Calculated properties

[DD-RSH-CAM] tetragonal magnesium difluoride, O_{F} center: shortest O–F bond length, q = +3 = 1.33 Å, O displacement from the ideal lattice site, charge state +3 = 1.73 Å